We ran r2SCAN on Sm2Ni2In [Cmmm] (remark: metallic, and in good metals electrons carry most of the heat) and found that its Pugh's ratio B/G is 2.29, its speed of sound (longitudinal) is 3.87 km s⁻¹, its shear-wave speed cs is 2.03 km s⁻¹, its Debye sound velocity vD is 2.27 km s⁻¹, its Debye temperature θD is 244 K and its minimum lattice thermal conductivity κ_min is 0.58 W/(m K).

We ran r2SCAN on SnSiO3 [P2/c, monoclinic] and found that its Pugh's ratio B/G is 1.32, its speed of sound (longitudinal) is 4.53 km s⁻¹, its shear-wave speed cs is 2.78 km s⁻¹, its Debye sound velocity vD is 3.07 km s⁻¹, its Debye temperature θD is 372 K and its minimum lattice thermal conductivity κ_min is 0.93 W/(m K).